Compound, Symmetry, Method, Remark, Heat of formation [eV atom⁻¹]
tin strontium titanium oxide SnSrTi2O6, Amm2, r2SCAN, -, -2.94
terbium cobalt silver boride TbCoAgB2, I-4m2, r2SCAN, doubtful: it includes the strain energy of another functional's geometry, -0.06